Calculated properties

We ran TM on Cu$_{2}$YMg [Fm$\bar{3}$m] and found that its DOS near E$_{F}$ (about ±0.2 eV) is 0.792 states/eV per atom and its mean carrier speed at the Fermi energy is 4.455 10⁵ m/s.
When RaSrF2 [R-3m] is calculated with r²SCAN+rVV10, the DOS near E$_{F}$ (about ±0.2 eV) is 0.234 states/eV per atom and the mean carrier speed at the Fermi energy is 2.916 10⁵ m/s.
When Mo2RhPt [Pmmm] is calculated with r2SCAN, the DOS near E$_{F}$ (about ±0.2 eV) is 0.714 states/eV per atom and the mean carrier speed at the Fermi energy is 4.514 10⁵ m/s.
We ran HSE06 on GaZn$_{2}$PtBa [I4mm] and found that its DOS near E$_{F}$ (about ±0.2 eV) is 0.368 states/eV per atom.
When AuIn$_{4}$Sb$_{5}$ [Imm2] (at the lattice parameters of In$_{4}$GaSb$_{5}$) is calculated with HSE12s, the DOS near E$_{F}$ (about ±0.2 eV) is 0.460 states/eV per atom.
When SnVHf [I4/mmm] is calculated with PBEsol, the DOS near E$_{F}$ (about ±0.2 eV) is 0.606 states/eV per atom, the shear modulus (VRH average) is 45.51 GPa, the Young's modulus E in the Hill approximation is 123.0 GPa, the single-crystal elastic constant C11 is 148.2 GPa, the single-crystal elastic constant C12 is 127.1 GPa and the single-crystal elastic constant C13 is 124.0 GPa.
When Mo$_{2}$WTaN$_{4}$ [P$\bar{3}$m1] (at 3 GPa) is calculated with LDA, the DOS near E$_{F}$ (about ±0.2 eV) is 0.324 states/eV per atom.
We ran SCAN+rVV10 on AlCuNiTi [F$\bar{4}$3m] ((001) biaxial strain, ε = +0.5%) and found that its DOS near E$_{F}$ (about ±0.2 eV) is 0.479 states/eV per atom, its mean carrier speed at the Fermi energy is 3.445 10⁵ m/s, its energy relative to the unstrained structure is 0.357 meV atom⁻¹ and its average in-plane stress (σ$_{xx}$ + σ$_{yy}$)/2 (tensile > 0) is 0.900 GPa.
We ran r2SCAN on Al$_{3}$Cu$_{3}$Ir$_{2}$ [P$\bar{6}$2m] and found that its DOS near E$_{F}$ (about ±0.2 eV) is 0.260 states/eV per atom.
We ran r²SCAN+SOC on IrTi$_{5}$ [Cmmm] and found that its DOS near E$_{F}$ (about ±0.2 eV) is 1.461 states/eV per atom.
When C15 Cr$_{2}$Nb is calculated with PBEsol, the DOS near E$_{F}$ (about ±0.2 eV) is 1.168 states/eV per atom.
When Pt [Fm-3m] (+1% biaxial strain in the (110) plane) is calculated with PBEsol, the DOS near E$_{F}$ (about ±0.2 eV) is 1.779 states/eV per atom, the mean carrier speed at the Fermi energy is 4.325 10⁵ m/s, the polarization-averaged intraband plasma energy is 8.790 eV, the directionally averaged resistivity–mean free path product is 3.486 10⁻¹⁶ Ω m², the energy relative to the unstrained structure is 3.249 meV atom⁻¹ and the average in-plane stress (σ$_{xx}$ + σ$_{yy}$)/2 (tensile > 0) is 3.547 GPa. Measurements on unstrained Pt (Fm-3m) find a plasma energy of 6.6 eV (300 K, infrared Drude fit).
When Zn$_{4}$SeTe$_{3}$ [R$\bar{3}$m] is calculated with PBEsol+U, the DOS near E$_{F}$ (about ±0.2 eV) is 0.432 states/eV per atom.
We ran r2SCAN on EuAs2O4I [P4/mmm, tetragonal] and found that its DOS near E$_{F}$ (about ±0.2 eV) is 0.383 states/eV per atom, its spin polarization P close to the Fermi level is 72.87 % and its highest spin moment of any atom is 6.002 Bohr magnetons.
When ZrTaSnS6 [P3m1] (on the lattice of ZrTaSnSe6) is calculated with rev-vdW-DF2, the DOS near E$_{F}$ (about ±0.2 eV) is 0.329 states/eV per atom.
We ran PBEsol on VO$_{2}$ [Pnnm] (at the lattice parameters of MnO$_{2}$) and found that its DOS near E$_{F}$ (about ±0.2 eV) is 0.499 states/eV per atom, its spin polarization P close to the Fermi level is 88.61 % and its highest spin moment of any atom is 0.781 Bohr magnetons.
We ran vdW-DF3-opt1 on CaNi3Al2 [P6/mmm] (at 4 GPa) (remark: doubtful) and found that its DOS near E$_{F}$ (about ±0.2 eV) is 0.382 states/eV per atom.
We ran PBEsol+SOC on TaNi2Sn [Fm-3m] and found that its DOS near E$_{F}$ (about ±0.2 eV) is 0.492 states/eV per atom.
When AuYGe [P6$_{3}$mc] is calculated with PBEsol, the DOS near E$_{F}$ (about ±0.2 eV) is 0.251 states/eV per atom.
When CuAg$_{2}$Fe [P4/mmm] is calculated with TM, the DOS near E$_{F}$ (about ±0.2 eV) is 0.606 states/eV per atom, the mean carrier speed at the Fermi energy is 5.051 10⁵ m/s, the spin polarization P close to the Fermi level is -50.72 % and the highest spin moment of any atom is 2.882 Bohr magnetons.
When AlPd$_{2}$Nb [P4/mmm] (at 4 GPa) is calculated with LDA, the DOS near E$_{F}$ (about ±0.2 eV) is 0.582 states/eV per atom and the mean carrier speed at the Fermi energy is 4.765 10⁵ m/s.
When YBa$_{3}$ [Fm$\bar{3}$m] is calculated with r2SCAN, the DOS near E$_{F}$ (about ±0.2 eV) is 1.261 states/eV per atom, the mean carrier speed at the Fermi energy is 2.976 10⁵ m/s, the polarization-averaged intraband plasma energy is 2.537 eV and the directionally averaged resistivity–mean free path product is 25.65 10⁻¹⁶ Ω m².
We ran LDA on Ga$_{2}$Au$_{2}$Ba [I4/mmm] (uniaxially strained by +1.5% along [001]) and found that its DOS near E$_{F}$ (about ±0.2 eV) is 0.566 states/eV per atom, its energy relative to the unstrained structure is 0.654 meV atom⁻¹ and its uniaxial stress σ (positive in tension) is 0.611 GPa.
When GaAgTa [P4/nmm] (at the lattice parameters of VAgGa) is calculated with r²SCAN+SOC, the DOS near E$_{F}$ (about ±0.2 eV) is 0.504 states/eV per atom.